DFT results

Co_Ni substitutional defect at the coincidence-site interface of NiAl(110) and cubic (3C) SiC(111) with Si termination (substituting for Ni 3.1 Å from the interface plane, one solute atom per 1.16 nm², matched at 10:14 surface cells, rotated by 10.9°, SiC strained by 1.4% and -0.6%) was studied in DFT-r2SCAN (remark: not checked against measurements; an idealized interface, with no sites tried inside the SiC), where its segregation energy from a substitutional site in bulk NiAl (negative if bound) equals -0.11 eV.